DFT results

Crystal  Space group  Theory  Result
CaCuAgIn  F-43m  r²SCAN  bare Drude plasma energy 6.40 eV; first (lowest) plasmon energy 11.25 eV; −ε_1/ε_2 at 633 nm 1.5; solar absorptance at zero transmittance 26 %; luminous transmittance T_lum for a 10 nm thin film 37 %; mean imaginary part of the interband dielectric function from 800 to 2500 nm 26
SrMgAu2Zn  I-4m2  r²SCAN  bare Drude plasma energy 5.32 eV; unscreened plasma energy (minimum over polarisation directions) 4.83 eV; first (lowest) plasmon energy 8.34 eV; −ε_1/ε_2 at 633 nm 1.4; solar absorptance at zero transmittance 27 %; luminous transmittance T_lum for a 10 nm thin film 34 %
La2Ir2Al  Cmce  r²SCAN  bare Drude plasma energy 3.27 eV; unscreened plasma energy (minimum over polarisation directions) 2.73 eV; first (lowest) plasmon energy 12.92 eV; solar absorptance at zero transmittance 45 %; luminous transmittance T_lum for a 10 nm thin film 24 %; hyperbolic window width 0.00 eV
ScGa  Cmmm  r²SCAN  bare Drude plasma energy 3.59 eV; unscreened plasma energy (minimum over polarisation directions) 3.25 eV; first (lowest) plasmon energy 14.34 eV; solar absorptance at zero transmittance 46 %; luminous transmittance T_lum for a 10 nm thin film 21 %; hyperbolic window width 0.00 eV
YPd5S  P4/mmm  r²SCAN  bare Drude plasma energy 2.96 eV; unscreened plasma energy (minimum over polarisation directions) 2.87 eV; solar absorptance at zero transmittance 48 %; luminous transmittance T_lum for a 10 nm thin film 27 %; hyperbolic window width 0.00 eV; mean imaginary part of the interband dielectric function from 800 to 2500 nm 25
NiIr3  P-6m2  r²SCAN  bare Drude plasma energy 6.17 eV; unscreened plasma energy (minimum over polarisation directions) 4.20 eV; −ε_1/ε_2 at 633 nm 0.39; solar absorptance at zero transmittance 26 %; luminous transmittance T_lum for a 10 nm thin film 12 %; hyperbolic window width 0.00 eV
RhGaAl2  Cmcm  r²SCAN  bare Drude plasma energy 4.69 eV; unscreened plasma energy (minimum over polarisation directions) 3.93 eV; first (lowest) plasmon energy 18.17 eV; solar absorptance at zero transmittance 45 %; luminous transmittance T_lum for a 10 nm thin film 22 %; hyperbolic window width 0.00 eV
Pd4GaBi  Pmna  r²SCAN  bare Drude plasma energy 4.39 eV; unscreened plasma energy (minimum over polarisation directions) 4.19 eV; −ε_1/ε_2 at 633 nm 0.31; solar absorptance at zero transmittance 35 %; luminous transmittance T_lum for a 10 nm thin film 25 %; hyperbolic window width 0.00 eV
Ti2Fe3Ir  P6_3/mmc  r²SCAN  bare Drude plasma energy 2.57 eV; unscreened plasma energy (minimum over polarisation directions) 2.28 eV; first (lowest) plasmon energy 9.72 eV; −ε_1/ε_2 at 633 nm 0.12; solar absorptance at zero transmittance 39 %; luminous transmittance T_lum for a 10 nm thin film 19 %
Zr6AgAu  Pm-3  r²SCAN  bare Drude plasma energy 3.82 eV; first (lowest) plasmon energy 15.55 eV; −ε_1/ε_2 at 633 nm 0.60; solar absorptance at zero transmittance 33 %; luminous transmittance T_lum for a 10 nm thin film 21 %; mean imaginary part of the interband dielectric function from 800 to 2500 nm 48
Mg2Ni3Sn3  P6_3/mcm  r²SCAN  bare Drude plasma energy 5.13 eV; first (lowest) plasmon energy 14.50 eV; −ε_1/ε_2 at 633 nm 0.24; solar absorptance at zero transmittance 35 %; luminous transmittance T_lum for a 10 nm thin film 22 %; hyperbolic window width 0.00 eV
Mg2InSn3  Cmmm  r²SCAN  bare Drude plasma energy 8.12 eV; unscreened plasma energy (minimum over polarisation directions) 7.35 eV; first (lowest) plasmon energy 12.67 eV; −ε_1/ε_2 at 633 nm 1.5; solar absorptance at zero transmittance 17 %; luminous transmittance T_lum for a 10 nm thin film 17 %
La3NiGa  C2/m  r²SCAN  bare Drude plasma energy 2.19 eV; unscreened plasma energy (minimum over polarisation directions) 1.96 eV; first (lowest) plasmon energy 11.72 eV; −ε_1/ε_2 at 633 nm 0.08; solar absorptance at zero transmittance 39 %; luminous transmittance T_lum for a 10 nm thin film 19 %
La3RuAl3Ge2  P-62m  r²SCAN  bare Drude plasma energy 2.48 eV; unscreened plasma energy (minimum over polarisation directions) 2.31 eV; first (lowest) plasmon energy 13.85 eV; solar absorptance at zero transmittance 50 %; luminous transmittance T_lum for a 10 nm thin film 19 %; hyperbolic window width 0.00 eV
V2Ni9Ag  P4/mmm  r²SCAN  bare Drude plasma energy 2.54 eV; unscreened plasma energy (minimum over polarisation directions) 1.52 eV; first (lowest) plasmon energy 10.71 eV; −ε_1/ε_2 at 633 nm 0.28; solar absorptance at zero transmittance 30 %; luminous transmittance T_lum for a 10 nm thin film 10 %
Rh4Ir3Zn  C2/m  r²SCAN  bare Drude plasma energy 4.01 eV; unscreened plasma energy (minimum over polarisation directions) 3.82 eV; −ε_1/ε_2 at 633 nm 0.70; solar absorptance at zero transmittance 23 %; luminous transmittance T_lum for a 10 nm thin film 9 %; hyperbolic window width 0.00 eV